Simulation summary

HfTaS2Se2 (Cm), sheet, 2 layers; r2SCAN+SOC; E_vac − EF: 5.31 eV
Ni3AgSn3 (010) (No. 8), 4.1 Å thick film; r2SCAN+rVV10; E_vac − EF: 4.56 eV
NbIr8 (110) (No. 139), 11.6 Å thick film; PBEsol; E_vac − EF: 5.37 eV
YPtGa4 (110) (No. 63), 12.2 Å thick film; PBEsol; E_vac − EF: 3.83 eV
CrRh2, slab cut parallel to the (10-10) plane, thickness ≈ 12 Å, Pt substituted for the outermost Rh; r2SCAN (remark: doubtful); E_vac − EF: 4.91 eV
GeTe, Te-site Br (Br_Te) (2-fold site) in a sheet, 1-in-16 replacement; r2SCAN (remark: doubtful); E_vac − EF: 4.28 eV
Sr3InAlSi2 (010) (No. 44), 9.5 Å thick film; HSE12s; E_vac − EF: 3.15 eV
AgIn8 (I4/mmm), (101) surface, 8.2 Å film; PBEsol (remark: doubtful: the cells may differ in a second way, such as a distortion that only some of them made, so their differences needn't come from the stated change); E_vac − EF: 3.82 eV
Ti3VCo4 (110) (No. 123), 10.4 Å thick film; PBEsol; E_vac − EF: 4.20 eV
Au4Cu3 (100) (No. 139), 7.3 Å thick film; PBEsol; E_vac − EF: 4.83 eV
Nb4Ru5Ni (110) (No. 12), 8.0 Å thick film; r2SCAN; E_vac − EF: 4.12 eV
Hf8C2N3 (110) (No. 12), 11.0 Å thick film; TM; E_vac − EF: 3.22 eV
PtAu8 (001) (No. 139), 4.1 Å thick film; PBEsol; E_vac − EF: 5.50 eV
BaCaZn2Sn2 (P-3m1), (11-20) surface, 9.3 Å film; PBEsol; E_vac − EF: 3.25 eV
Mg3Au2In (101) (No. 123), 9.5 Å thick film; r2SCAN+D4; E_vac − EF: 3.88 eV
Zr2TaFe (110) (No. 99), 8.8 Å thick film; LDA (remark: doubtful); E_vac − EF: 3.60 eV